Simulation summary

With r2SCAN with semicore states, we obtain for an O atom (bonded to 2 In and 2 Zn at 1.99 to 2.26 Å) in amorphous oxide of In and Zn in the atomic ratio 1:3 (no defects, quench #3) (remark: such values missed their lab check; a learned potential made the glass) an oxygen-17 quadrupolar coupling C_Q of 3.07 MHz.